Computed values

MgZn4Se2Te3 [#160], [1-100] axis strained uniaxially by +2% by DFT-HSE06 → average transverse strain -0.547 %
Ga5AlP4As2 [#156], [11-20] axis strained uniaxially by +2% by DFT-HSE06 → average transverse strain -0.416 %
LaPdSn [#189], [11-20] axis strained uniaxially by +4.5% by DFT-r2SCAN → average transverse strain -1.265 %
Mg2HfTiO6 [#146], [0001] axis strained uniaxially by -0.75% by DFT-r2SCAN → average transverse strain 0.175 %
CaSiTeO6 [#188], [0001] axis strained uniaxially by +3% by DFT-r2SCAN → average transverse strain -0.312 %
Zr2CO [R-3m], -0.5% uniaxial strain along [0001] by DFT-r2SCAN → average transverse strain 0.131 %
InGaTe [#156], [0001] axis strained uniaxially by -1% by DFT-r2SCAN → average transverse strain 0.471 %
In3Al2N2P3 [#160], [1-100] axis strained uniaxially by -1.2% by DFT-r2SCAN → average transverse strain 0.350 %
magnesium nitride (Mg3N2) [#167], [0001] axis strained uniaxially by +0.5% by DFT-r2SCAN → average transverse strain -0.089 %
Ge9C [R3m], -1.6% uniaxial strain along [0001] by DFT-r2SCAN → average transverse strain 0.269 %
chalcopyrite CdGeP2 [I-42d], -1.5% uniaxial strain along [001] by DFT-HSE06 → average transverse strain 0.527 %
Mg2Cd3S3Te2 [#160], [11-20] axis strained uniaxially by -0.8% by DFT-HSE06 → average transverse strain 0.260 %
CdI2-type hafnium diselenide, [11-20] axis strained uniaxially by -0.5% by r2SCAN+D3(BJ) → average transverse strain 0.092 %
AcScTeO6 [#149], [0001] axis strained uniaxially by -2% by DFT-HSE06 → average transverse strain 0.496 %
Ga4AlBN6 [#146], [0001] axis strained uniaxially by +2% by DFT-r2SCAN → average transverse strain -0.355 %
Fe2Ga2S5 [#164], [11-20] axis strained uniaxially by +2.4% by r2SCAN+rVV10 (remark: not the ground state) → average transverse strain -0.576 %
Ga4Al3PAs6 [#160], [0001] axis strained uniaxially by -3% by DFT-HSE06 → average transverse strain 0.599 %
SrSbBiO6 [#149], [11-20] axis strained uniaxially by +3% by DFT-r2SCAN → average transverse strain -1.091 %
PdNiGe [#129], [001] axis strained uniaxially by -0.5% by DFT-r2SCAN → average transverse strain 0.180 %
Ta2Sn2S7Se [#156], [11-20] axis strained uniaxially by +1.5% by r2SCAN+D3(BJ) → average transverse strain -0.358 %
rutile-type iridium dioxide, [001] axis strained uniaxially by -3% by DFT-r2SCAN → average transverse strain 1.116 %
RuAl2 [I4/mmm], -1.5% uniaxial strain along [110] by DFT-r2SCAN → average transverse strain 0.361 %
YAlN2 [#156], [1-100] axis strained uniaxially by -1.5% by DFT-r2SCAN → average transverse strain 0.477 %
wurtzite gallium(III) nitride, [11-20] axis strained uniaxially by +2.4% by DFT-r2SCAN → average transverse strain -0.596 %
TlInSeCl6 [I-4], -2.4% uniaxial strain along [001] by DFT-r2SCAN → average transverse strain 0.887 %
chalcopyrite cadmium tin arsenide [#122], [110] axis strained uniaxially by +3% by DFT-r2SCAN → average transverse strain -0.899 %
Ti6O [P-31m], +1.2% uniaxial strain along [0001] by DFT-r2SCAN → average transverse strain -0.262 %
TaVWRu [P4mm], -4.5% uniaxial strain along [110] by DFT-r2SCAN → average transverse strain 1.647 %
KNa4CuO2Se [#123], [001] axis strained uniaxially by -3% by DFT-r2SCAN → average transverse strain 0.644 %
InAl4PAs4 [#160], [0001] axis strained uniaxially by +1.5% by DFT-r2SCAN → average transverse strain -0.298 %
ordered Sc0.5In0.5N [#160], [0001] axis strained uniaxially by +1.5% by DFT-r2SCAN → average transverse strain -0.377 %
MgZnSe2 [P3m1], -3% uniaxial strain along [0001] by DFT-r2SCAN → average transverse strain 0.863 %